Calculated properties

[HSE06 ΔSCF on r2SCAN+rVV10 geometries] OH-terminated m-HfO2(-111) (terminal OH: 2.3 nm⁻², bridging OH: 2.3 nm⁻²), surface O atom (bonded to H and Hf, and to Hf of the adsorbate; donating an H bond to O; 0.1 Å above the adsorbate-free surface's top heavy atom) beside intact adsorbed HfCp2Cl2, adsorption density 0.76 nm⁻² (remark: its lab check passed, but had no case like this): O 1s binding energy (referenced to the vacuum level of the adsorbate-free surface, calibrated to one measured line) = 536.33 eV, O 1s CLS relative to the substrate component = 1.13 eV